1. LuRu2RhB2 (Cmmm): BLYP atomic volume 13.6 Å³/atom
2. HfSnSi$_2$O$_8$ (I$\bar{4}$m2): PBEsol (remark: without LO-TO splitting) highest optical phonon frequency at Γ 993 cm⁻¹